DFT results

Crystal & Symmetry & Functional & Result \\
\hline
Ca$_{6}$Sn$_{2}$Ge & P-62m & DFT (r2SCAN) & average Ca Bader charge 1.32 e; average Sn Bader charge -2.60 e; average Ge Bader charge -2.69 e \\
Cm$_{6}$TeO$_{12}$ & R-3 & DFT (r2SCAN) & G-modulus 61.7 GPa; Young modulus 161 GPa; ν 0.31; D$_{calc}$ 10.5 g/cm^3; bulk modulus B 139 GPa; universal elastic anisotropy index 0.05 \\
SrRuRhGe$_{2}$ & I-4m2 & DFT (r2SCAN) & atomic volume 19 Å3/atom \\
TlIn$_{5}$S$_{6}$ & P2$_{1}$/m & r2SCAN+rVV10 & formation energy -0.7 eV per atom \\